First-principles data

Crystal  Symmetry  Case  Theory  Result  experiment
half-Heusler TiIrAs  F$\bar{4}$3m  -  r2SCAN  calculated lowest direct bandgap 1.13 eV  -
NiCoMoS$_4$  P1  -  r2SCAN+rVV10  maximum magnetic moment on an individual atom 1.76 μB; saturation magnetic polarisation J$_s$ 0.03 T; abs(P(E$_F$)) 3 %  -
AgGaSn$_2$Bi$_4$  P2$_1$/m  -  r2SCAN+rVV10  mass density 8.73 g/cm³; formation energy ΔE$_{cp}$ relative to the most competing phases 51 meV per atom; cohesive energy per atom 2.87 eV/atom; DOS at the Fermi level 0.24 per eV per atom  -
Cs$_3$Ag$_3$Bi$_2$  R$\bar{3}$m  -  QSGW with the vertex  vertex-corrected QSGW band gap 2.10 eV; lowest direct QP bandgap (QSGW incl. vertex correction) 2.39 eV  -
NdTi5Sb  P21/m  -  r2SCAN  mass density 5.55 g/cm³; formation energy ΔE$_{cp}$ relative to the most competing phases 63 meV per atom; DOS at the Fermi level 0.76 per eV per atom  -
Cu2GaAlS4  I-42m  -  r2SCAN  net spin moment 0.00 μ_B/atom  -
Y3MoN5  Pnma  -  HSE06  calculated band gap 2.26 eV  -
Ge$_3$N$_4$  Cmmm  -  r2SCAN  formation energy from the elements 0.07 eV/atom  Ge3N4 (phase not stated): formation enthalpy -0.0973 eV/atom (298 K)
TiSn2As4  C2/m  -  r2SCAN+rVV10  calculated band gap 0.00 eV  -
CsFeMoO$_5$  P2$_1$2$_1$2$_1$  -  r2SCAN  formation energy from the elements -2.02 eV/atom  -
CsMnO$_2$  I4$_1$/amd  -  r2SCAN+U  mass density 4.57 g/cm³; formation energy ΔE$_{cp}$ relative to the most competing phases 142 meV per atom; DOS at the Fermi level 0.29 per eV per atom  -
MnFe2Pd  Immm  (112) surface  r2SCAN  work function Φ 4.50 eV  -
copper metaborate  P4_2/mnm, no. 136  double counting: following, bands: pbesol, kelvin: 600  PBEsol+DMFT at 600 K, paramagnetic  maximum persistent local moment μ$_{loc}$ (one Cartesian component, paramagnetic DMFT) 0.90 μB; largest unscreened (instantaneous) local moment along one axis within DMFT 0.94 μB  -
GaNb$_3$N$_6$  R3  -  r2SCAN  atomic volume 11.4 Å³/atom  -
SrSnTa$_2$O$_7$  Ima2  -  HSE06  calculated lowest direct bandgap 1.62 eV; mass density 7.53 g/cm³; formation energy ΔE$_{cp}$ relative to the most competing phases 122 meV per atom  -
IrSiO$_4$  C2  -  r2SCAN  mass density 6.93 g/cm³; formation energy ΔE$_{cp}$ relative to the most competing phases 78 meV per atom; cohesive energy per atom 5.77 eV/atom; DOS at the Fermi level 0.21 per eV per atom  -